{"formula": "NaSbBr4", "case": "sheet, on the lattice of AgSbBr4", "xc": "PBEsol", "theoretical E_gap [eV]": 2.05}
{"formula": "Ga3AlSb4", "sg": "Cm", "case": "Cm configuration, 46% heteroatomic pairs", "xc": "PBEsol", "theoretical E_gap [eV]": 0.23}
{"formula": "BaSrZnAs2", "sg": "P3m1", "xc": "HSE06+D3(BJ)", "theoretical E_gap [eV]": 0.00}
{"formula": "InF3", "sg": "P-3m1", "xc": "GW (G₀W₀@PBE)", "theoretical E_gap [eV]": 6.14, "experiment": "InF3 (R-3c): band gap 8.2 eV"}
{"formula": "Cd2Zn6S6TeSe", "sg": "Pm", "case": "ε_biax = +3% in the (100) plane", "xc": "mBJ", "theoretical E_gap [eV]": 1.86}
{"formula": "Li2TaNbO6", "sg": "R3", "case": "ε_biax = +2.4% in the (0001) plane", "xc": "HSE06", "theoretical E_gap [eV]": 4.94}
{"formula": "GeZrO3", "sg": "P4mm", "xc": "HSE06@PBE", "theoretical E_gap [eV]": 2.45}
{"formula": "CuPt-ordered GaInAs2", "xc": "PBEsol+D3", "theoretical E_gap [eV]": 0.00, "experiment": "Ga0.5In0.5As (alloy, F-43m): band gap 0.81 eV"}
{"formula": "CuO", "sg": "P42/mmc", "case": "-4.5% biaxial strain in the (001) plane", "xc": "PBE", "theoretical E_gap [eV]": 0.00}
{"formula": "VNbMo2", "sg": "P2/m", "xc": "revPBE", "theoretical E_gap [eV]": 0.00}
{"formula": "CSi3", "sg": "P3m1", "case": "under uniaxial strain of -1.2% in the [0001] direction", "xc": "PBE", "theoretical E_gap [eV]": 0.00}
{"formula": "IrRhAl6", "sg": "P-6m2", "xc": "vdW-DF-cx", "theoretical E_gap [eV]": 0.00}
{"formula": "TlBiS2", "sg": "R-3m", "xc": "r²SCAN", "theoretical E_gap [eV]": 0.73, "experiment": "band gap 0.4 eV"}
{"formula": "SnS2", "case": "isolated sheet, +1.6% uniaxial strain along the shortest lattice vector, other dimensions fixed", "xc": "PBE", "theoretical E_gap [eV]": 1.49}
{"formula": "Li2HfWO6", "sg": "R3", "xc": "HSE06@PBE", "theoretical E_gap [eV]": 4.87}
{"formula": "germanane (GeH)", "sg": "P-3m1", "xc": "HSE06@PBE", "theoretical E_gap [eV]": 1.67}